Simulation summary

We ran r2SCAN on Y8C4O3 [C2/m] and found that its interstitial electron count per f.u. is 0.60.